intermetallic FeCoPt2 (Fm-3m) / PBEsol (remark: not the ground state; without LO-TO splitting) / highest optical phonon frequency at Γ: 209 cm⁻¹